Calculated properties

- missing O atom with 2 H atoms added, near the boundary of amorphous Al₂O₃ on amorphous InGa₃Zn₂O₈, depth in a-Al₂O₃ = 5.2 Å, relative to interface 1: HSE06 (remark: one site in one model; the passivant doesn't stay bonded at the defect; this method missed its lab check) (+4/+2) charge transition level above the a-InGa₃Zn₂O₈ VBM 2.38 eV
- an O vacancy near the interface of amorphous HfO2 on amorphous InGa3Zn2O8, 0.2 Å into the amorphous HfO2 from interface 1: r2SCAN (remark: one site in one model; one charge is only metastable; includes a wider rearrangement of the stack; a lower structure may be missing; the same calculation in HSE06 missed its lab check) (+2/0) charge transition level above the a-InGa₃Zn₂O₈ VBM 2.97 eV